Computed values

We ran r2SCAN on one fluorine atom introduced into the amorphous W₂C structure (mean over cells, at the highest saddle of the easiest endless path) (remark: a learned potential made the glass) and found that its minimum F–host separation is 2.05 Å and its number of nearest neighbors of F is 4.7. When the ligand transfer F* + TiCl4 → Cl* + TiFCl3, which hands Cl to a top Al atom (originally bonded to 5 F) on glassy AlF₃ (1.39 nm² cell) is calculated with r2SCAN+rVV10 (remark: one site of one small amorphous model), the zero-point correction to the activation barrier from the adsorbed state is -0.02 eV, the ZPVE correction to the saddle-point energy relative to isolated reactants is 0.00 eV, the zero-point energy contribution to the adsorption energy prior to reaction is 0.02 eV and the ΔZPE of reaction (separated reactants → separated products) is -0.01 eV. When gaseous AlF3(NCMe) (name: (acetonitrile)trifluoroaluminium) is calculated with binary-encounter-Bethe (BEB) theory on G0W0 levels//ωB97X-D3(BJ) (remark: not checked against measurements), the total ionisation cross section σ_ion for 15 eV electrons is 0.184 Å², the total ionisation cross section σ_ion for 20 eV electrons is 2.12 Å², the total ionisation cross section σ_ion for 30 eV electrons is 5.87 Å², the total ionisation cross section σ_ion for 50 eV electrons is 9.71 Å², the total ionisation cross section σ_ion for 70 eV electrons is 11.1 Å² and the total ionisation cross section σ_ion for 100 eV electrons is 11.5 Å². When As on Si's site next to Cl on C's site in 4H-SiC [P63mc] (on the hexagonal site of Si and the quasi-cubic site of C, net spin 0 μB at charge +2 and 1 μB at charge +1, in a metastable form at charge +1) is calculated with HSE06, the ε(2+/+) − Ev is 2.40 eV and the Ec − ε(2+/+) is 0.74 eV. When a CH₃CH(CH₂)CH₃ adlayer on the Al/Cu-terminated (001) surface of η2-CuAl (axis setting b < c < a) (1.23 nm² cell) is calculated with RPBE//rev-vdW-DF2 (remark: not checked against measurements; the surface itself rearranges; a forced packing, past saturation), the E_f per adsorbate at 6.5 nm⁻² (average, referenced to CH₄(g) and H₂(g)) is 4.84 eV. When the cyclo-C(CHCH)CHCHCHCH adsorption structure on Rh(100) is calculated with r2SCAN+rVV10//rev-vdW-DF2 (remark: the same calculation in rev-vdW-DF2 missed its lab check), the formation energy ΔEf with respect to gaseous CH₄ and H₂ is 5.58 eV. We ran HSE06-D3(BJ) on the band of the antisymmetric Si-Cl stretch of Cl bonded to Si (2 modes per cell) at the reacting site after the step O-SiMe3* + SiCl4 → O-SiCl3* + SiMe3Cl (earlier: SiMe3(NMe2) binds at O-H and loses NMe2 as HNMe2) on (101) surface of α-cristobalite SiO₂ with 4.9 Q³ silanols/nm² (1.6 nm² cell) (remark: such values missed their lab check in r2SCAN+rVV10; the product may have lower forms) and found that its intensity-weighted average harmonic wavenumber is 616 cm^-1. When a surface Co atom (bonded to 9 Co, and to Cl and Ti of the adsorbate; 0.1 Å above the adsorbate-free surface's top heavy atom; one of 2 alike) beside the adsorbed product of the step TiCl3* → TiCl2* + Cl* (earlier: TiCl4 dissociates at its bond to Cl) on clean Co(0001) surface (coverage 1.19 per nm²) is calculated with PBEsol ΔSCF on r2SCAN+rVV10 geometries (remark: its lab check passed, but had no case like this; the product may have lower forms; about the mean of a spin-split line), the binding energy offset of the cobalt 2p3/2 photoemission peak from the substrate's own peak is -0.14 eV. When vacancy-assisted Co migration in AlOs [Pm3̄m, #221] (on Os's site, paired with a vacancy of Os) is calculated with optB86b-vdW on r2SCAN geometries (remark: the same calculation in r2SCAN missed its lab check; an upper bound), the activation energy of diffusion at a fixed vacancy concentration is 2.78 eV. When FE Hf₀.₅Zr₀.₅O₂(111) (Pca2_1) between (111)-oriented platinum plates with no voltage across them (6 cation planes thick, ordered alloy, fcc Pt strained to fit the film, abrupt single-domain model, polarization counted from cubic fluorite, with 1/2 O added and 1/2 H added for each outermost cation at its top interface, polarized away from the top interface, at the interface that the polarization points away from) is calculated with r2SCAN+rVV10 (remark: not checked against measurements; an electrode reconstructed), the areal density of O(film)–Pt(electrode) contacts is 11.0 per nm², the shortest O(film)–Pt(electrode) distance is 2.00 Å, the average O(film)–Pt(electrode) contact distance is 2.19 Å, the areal density of Hf(film)–Pt(electrode) contacts is 2.2 per nm², the shortest Hf(film)–Pt(electrode) distance is 3.60 Å and the average Hf(film)–Pt(electrode) contact distance is 3.60 Å. We ran LAK on r2SCAN geometries on bulk InP (F-43m) in which 1.56% of the indium sites are occupied by carbon (impurity density 3.1×10²⁰ cm⁻³) (periodic array of neutral dopants, at the undoped r2SCAN+rVV10 lattice, site symmetry 3m, no spin-orbit coupling) (remark: not checked against measurements; another form is close in energy, and other methods may prefer it) and found that its magnetic moment per impurity atom is 1 μB, its C local moment is 0.35 μB and its magnetization on the sites adjacent to C is 0.00 μB. When a Zr atom (bonded to 6 O at 1.94 to 2.64 Å; 4.2 Å from the defect's centre; 4.7 Å into the amorphous Hf0.5Zr0.5O2 from the SiO2/Hf0.5Zr0.5O2 interface nearest the channel's upper face) at interstitial H (charge +1; 1.4 Å into the amorphous Hf0.5Zr0.5O2 from the SiO2/Hf0.5Zr0.5O2 interface nearest the channel's lower face) in a stack of Hf0.5Zr0.5O2/SiO2 on Si(001) is calculated with PBEsol ΔSCF on HSE06 geometries (remark: atoms' shifts narrowly missed their lab check; one small model of the interface; a final state kept from drawing electrons into an empty level), the Zr 3d chemical shift from the average binding energy in the bulk-like region of the amorphous Hf₀.₅Zr₀.₅O₂ in the absence of the defect is -0.04 eV, the Zr 3d initial-state shift with respect to the average binding energy in the interior of the amorphous Hf₀.₅Zr₀.₅O₂ without the defect is -0.05 eV and the final-state contribution to the Zr 3d core-level shift relative to the mean line inside defect-free amorphous Hf₀.₅Zr₀.₅O₂ is 0.01 eV. When neutral aqueous hydrolysis of SiF₃–N(CH₃)₂ (a cluster mimicking SiCN) at the Si–N bond (3 further explicit waters, in pure water, associative path) is calculated with r2SCAN-D4/SMD//B3LYP-D4 (remark: this method missed its lab check), the relative Gibbs energy of the pre-reactive complex (25 °C, separated reactants as zero) is 18.2 kJ/mol, the first transition-state free energy referenced to the reactants at infinite separation (silicon–oxygen bond formation, 25 °C) is 37.8 kJ/mol, the Gibbs free energy of the first intermediate (adduct) relative to the separated reactants at 25 °C is 15.8 kJ/mol, the ΔG of the second intermediate vs. separated reactants (adduct, 25 °C) is 17.5 kJ/mol, the Gibbs free energy of the third intermediate (adduct) relative to the separated reactants at 25 °C is -62.3 kJ/mol and the G(TS4) − G(separated reactants), Si-N breaks, 2 H transfers, 25 °C is -22.7 kJ/mol. When a Zn atom (bonded to 3 O and 1 H; to 4 O without the defect; 1.73 Å from the defect) at an O vacancy holding one H (charge +1; as H on metal; the missing O was bonded to 1 In and 2 Zn; nearest metals Zn at 1.7 Å, Zn at 1.9 Å, In at 2.2 Å, Zn at 3.3 Å and Zn at 3.5 Å) in non-crystalline In-Zn oxide of metal composition In:Zn = 1:1 is calculated with HSE06 on r2SCAN geometries (remark: such values missed their lab check; a learned potential made the glass), the C_Q(⁶⁷Zn) is -9.1 MHz. We ran ωB97M-V/SMD//B3LYP-D4 on the third transition state in the aqueous cleavage of the Hf-O bond of Hf(OH)3-OSi(OH)3 (a cluster model of a silicate of Hf) by HCl (3 further explicit waters, etchant at 1 mol/L, its parts already together, a path on which the metal first binds the new group; at this point: Hf-O breaks) and found that its Hf–O(leaving group) Wiberg bond index is 0.13, its intrinsic atomic orbital partial charge on the central hafnium atom is 1.65 e and its leaving-oxygen IAO charge is -0.89 e. We ran r2SCAN+rVV10//rev-vdW-DF2 on solid Sn3(Me)6S3 (molecular crystal, space group P21/c, 8 formula units per primitive cell) (remark: the same calculation in rev-vdW-DF2 missed its lab check on differences between like compounds; melting and decomposition are ignored) and found that its log10 vapour pressure (Pa) at 25 °C is -2.9, its log10 vapour pressure (Pa) at 75 °C is -0.1, its log10 vapour pressure (Pa) at 125 °C is 2.0, its log10 vapour pressure (Pa) at 175 °C is 3.7 and its subl. temp. (VP = 1 mmHg) is 400 K.